First-principles data

crystal & case & theory & remark & stable charge state at the VBM of amorphous InGaZnO$_{4}$ [e] & q(E$_{F}$ = E$_{CBM}$), a-InGaZnO$_{4}$ [e] \\
\hline
near-interfacial V_O defect with one N atom added, a-SiO$_{2}$ on a-InGaZnO$_{4}$, model #2 & 5.7 Å into the amorphous SiO2 from interface 1 & TASK & one site in one model; shallow levels aren't counted & 0.00 & -1 \\
oxygen vacancy with 2 incorporated hydrogen atoms near the interface of amorphous Al$_{2}$O$_{3}$ on amorphous InGaZnO$_{4}$ & 0.6 Å into the amorphous Al2O3 from interface 1 & TASK & one site in one model; shallow levels aren't counted; the passivant doesn't stay bonded at the defect & 4 & 2 \\